Calculated properties

r2SCAN+rVV10 run on B- and P-doped silica glass with B:P:Si = 3:2:14 (simulated as Si28B6P4O75), reaction B-O + H2 → B-H + H-O of one molecule with one B-O bond, one typical 1.37 Å bond, attacked B coordination: 3 O, leaving O coordination: 1 B + 1 Si, angle at leaving O: 138°, molecule adjacent, before reaction (remark: the glass is a bond-switching model) finished: Bader charge on the attacked B atom = 2.44 e, leaving O Bader charge = -1.64 e, QTAIM charge of the molecule's attacking H atom = 0.01 e, Bader charge on the transferred H atom = -0.01 e
r2SCAN+rVV10 run on amorphous SiBCN with 8% H (modelled as Si28B24N54C8H10), reaction B-C + H2O → B-OH + H-C of one molecule with one B-C bond, at one 1.61 Å bond picked as typical, with the attacked B bonded to 2 N and 1 C, and the leaving C to 1 B and 3 Si at angles of 102°, 110° and 132° to the bond, with the molecule beside it, before it reacts (remark: the glass is a bond-switching model) finished: Bader charge on the attacked B atom = 2.17 e, leaving C Bader charge = -2.75 e, QTAIM charge of the molecule's O atom = -1.27 e, Bader charge on the transferred H atom = 0.61 e